Simulation summary

Task: estimate the EAM (force field) result for Ag6Cu [No. 12].
Answer: average volume per atom 16.4 Å³/atom

Task: estimate the B3LYP result for Hg3AsCl2Br [Pm].
Answer: theoretical band gap E_g 1.30 eV

Task: estimate the PBEsol result for L12 PtCo3.
Answer: lowest ω_opt(Γ) (< 0 if imaginary) 117.4 cm⁻¹

Q: What does r²SCAN give for Pd5Ag2Bi [No. 139]?
A: The cell parameter a is 4.141 Å, the lattice constant c is 15.53 Å, the calculated density is 11.94 g/cm^3 and the mean NN distance is 2.824 Å.